- Fe₂PdAl₂B₂ in Cmmm, No. 65, (001) in-plane biaxial strain of -2.4%: HSE06 density of electronic states g(E) within roughly 0.2 eV on either side of the Fermi level 0.209 states/eV per atom, spin polarization near the Fermi level -12.29 %, largest local magnetic moment (spin contribution) 1.997 μB
- La₄PTe₂Se in P2/m, No. 10: HSE06 lowest optical phonon frequency at Γ (imaginary shown as negative) 65.87 1/cm
- TaW2S2Se4 in P3m1: HSE06 calculated Eg 0.00 eV
- CdHg₂S₂Se in R3m, No. 160: PET-OMAD-S (machine-learned potential) incompressibility 55 GPa
- Fe₉Ge in C2/m, No. 12, +0.8% [001] uniaxial strain: PBEsol spin polarization near the Fermi level -5.35 %, largest local magnetic moment (spin contribution) 2.407 μB, energy difference ΔE with respect to the unstrained lattice 0.776 meV atom⁻¹, uniaxial stress σ (positive in tension) 2.566 GPa
- Pt6Te5S in R32: SevenNet-0 (machine-learned potential) formation enthalpy -0.20 eV atom⁻¹
- Ta₆PdSn in P3, No. 143: HSE06 formation enthalpy -0.13 eV atom⁻¹
- Ag₅Al₆ in Immm, No. 71, under 1.5 GPa pressure: PBEsol lattice constant a 4.227 Å, lattice parameter b 6.870 Å, length of lattice vector c 12.52 Å, mass density 6.404 g/cm3, nearest-neighbor distance averaged over all atoms 2.672 Å, minimum first-shell distance around Al 2.640 Å
- Al₄B₂N₂As₃P in P1, No. 1: TASK median photon energy hν for optical transitions 6.144 eV
- Cd₃Mg₃S₂Te₄ in P3m1, No. 156: r2SCAN calculated minimum direct energy gap 0.871 eV
- ordered Hf₀.₅Zr₀.₂₅Ti₀.₂₅O₂ in C2/m, No. 12: MACE-MPA-0 (machine-learned potential) V/N 12.3 Å³ per atom
- Sn₃ZnS₄ in R-3m, No. 166: TM density of electronic states g(E) within roughly 0.2 eV on either side of the Fermi level 0.068 states/eV per atom
- CsRbPtH₄ in I-4m2, No. 119, +1% [100] uniaxial strain: HSE06 V/N 23.3 Å³ per atom
- Cu₄Al in I4/m, No. 87: MS-PBEl V/N 11.9 Å³ per atom
- B11 TiAg, -1.6% [110] uniaxial strain: r2SCAN ⟨ε⊥⟩ 0.646 %
- C₆H₉FO₄ in P2₁2₁2₁, No. 19, under 2 GPa pressure: revM06 calculated minimum direct energy gap 8.016 eV
- wurtzite-derived Mg₂SbN₃: rVV10 (remark: doubtful: it includes the strain energy of another functional's geometry) formation enthalpy -0.45 eV atom⁻¹
- SrBi₂TiO₆ in R3, No. 146, under 6 GPa pressure: HSE06 V/N 14.0 Å³ per atom
- BaRh₃Ni₂ in P6/mmm, No. 191: PBEsol lowest optical phonon frequency at Γ (imaginary shown as negative) 84.97 1/cm
- TaCoAl5 in P4/mmm: PET-OMat-S (machine-learned potential) (remark: without LO-TO splitting) highest Γ-point phonon frequency 372 1/cm
- Rh in Fm-3m, No. 225, +2% [110] uniaxial strain: LDA calculated Eg 0.00 eV [lab value: unstrained Rh (Fm-3m): band gap 0 eV (a metal, no gap)]
- SrNi2P2 in I4/mmm, +2.4% biaxial strain in the (110) plane: PBEsol V/N 16.4 Å³ per atom
- Co₂PtFe₄ in I4mm, No. 107: PBEsol+DMFT maximum dynamically screened moment of a d shell in the paramagnetic state 2.424 μB, highest instantaneous on-site magnetic moment of the d electrons 2.705 μB
- K2PbTa2O7 in I4/mmm: SevenNet-0 (machine-learned potential) formation enthalpy -2.42 eV atom⁻¹